DFT results

compound, space group, system, method, remark, average Fermi velocity [10⁵ m/s]
InSe, P63/mmc, -, PBE+rVV10L, doubtful, 6.356
NbAlN2, P-3m1, under biaxial strain of -1.2% in the (0001) plane, PBEsol, doubtful, 4.466